According to rev-vdW-DF2, the band of the Si-O stretch of O bonded to two Si (mixed with the O-Si stretch of SiH3 bonded to O; one mode per cell) at the reacting site before the step O-SiH3* + H2O → O-SiH2(OH)* + H2 (earlier: SiH3(NiPr2) binds at O-H and loses NiPr2 as HNiPr2) on α-cristobalite SiO2(101) surface with 4.9 single silanol groups per nm² (1.6 nm² cell) has a mean length of the stretching bonds of 1.617 Å.
According to r²SCAN with spin–orbit coupling, B2 PdAl [Pm-3m] (remark: not checked against measurements) has an electron-phonon coupling constant λ of 0.434, a transport electron-phonon coupling constant λ_tr of 0.523 and a logarithmic average phonon energy ω_log of 14.0 meV.
At the r²SCAN level, an O atom (bonded to 1 In, 1 Ga and 2 Zn; to 1 In, 1 Ga and 1 Zn without the defect; 3.72 Å from the defect) at interstitial H (charge +1; as a hydroxyl; nearest metals Ga at 2.4 Å, Zn at 2.4 Å, Zn at 2.6 Å, Zn at 2.9 Å and Zn at 3.2 Å) in a-InGaZnO4 (cooling rate 270 K/ps) (remark: not checked against measurements; a learned potential made the glass; without the cell's charged background, about 0.2 eV higher per unit of positive charge; with the core hole its sign may differ) shows an initial-state O 1s binding-energy shift (relative to its element's mean in the defect-free film) of 0.47 eV and an initial-state O 1s binding-energy shift (relative to the same atom without the defect) of 0.80 eV.
At the PBEsol level, BaPtP [P2_13] (r2SCAN structure) shows a mean Fermi velocity of 3.00 ×10⁵ m/s.
According to rev-vdW-DF2, Zn in place of one Mo atom 1.2 Å below the Si-terminated hexagonal MoSi2(10-11) surface (Zn relaxes off the site) has a height of Zn above the clean surface's top atoms of -0.09 Å, a displacement of Zn from the lattice site of 1.26 Å, a distance from Zn to the nearest Si of 2.50 Å, a distance from Zn to the nearest Mo of 3.01 Å, a Bader charge of Zn of 0.21 e and a largest displacement of a host atom of 0.21 Å.
At the dielectric-dependent range-separated hybrid r²SCAN level, an adatom of Pt on free-standing monolayer h-BN (remark: such values missed their lab check) shows a transition level above valence band (+1/0) of 1.20 eV, a transition level relative to the vacuum level (+1/0) of -6.65 eV, a transition level above valence band (0/-1) of 5.39 eV and a transition level relative to the vacuum level (0/-1) of -2.46 eV.
At the r²SCAN with HSE06 band edges level, Ni on Ga's site in β-Ga2O3 [C2/m] (on the 4i site with 6 O neighbours at a mean 2.00 Å, in the growth that favours it most, with chemical potentials relative to the elements of -1.6 eV for Ni and -3.57 eV for Ga) (remark: not checked against measurements) shows a formation energy with Fermi level at valence band top (charge +1) of -0.57 eV, a formation energy with Fermi level at valence band top (charge 0) of 1.06 eV, a formation energy with Fermi level at valence band top (charge -1) of 3.33 eV and a formation energy with Fermi level in mid gap of 1.06 eV.
At the ωB97M-V/SMD//B3LYP-D4 level, SiGe oxide etching by HF2⁻(aq) (cluster GeF3-OSiH3, Ge-O bond broken) (3 further explicit waters, etchant at 1 mol/L, associative path) (remark: this method missed its lab check) shows a Gibbs energy barrier at 25 °C (largest rise from the reactants or any minimum reached first) of 46.7 kJ/mol and a log10 of the Eyring rate per bond in s⁻¹ (25 °C, 1 mol/L of etchant) of 4.6.